Calculated properties

| Crystal | Case | Theory | Remark | Mean magnesium–ligand distance [angstrom] | d$_{min}$ of Mg bonds [angstrom] | Effective coordination number (ECoN) of Mg | Maximum magnesium offset with respect to its site in the ideal structure [angstrom] | Mean barium–ligand distance [angstrom] | d$_{min}$ of Ba bonds [angstrom] |
|---|---|---|---|---|---|---|---|---|---|
| rock-salt BaO supercell with 2 of its 16 Ba atoms replaced by Mg | single SQS, zero stress, space group Cm | r2SCAN+rVV10 | not checked against measurements | 1.962 | 1.948 | 3 | 1.06 | 2.725 | 2.497 |